Ag2ZnGeS4 (space group I-42m) by r2SCAN => E_form of the lowest-energy stoichiometric antisite pair 0.42 eV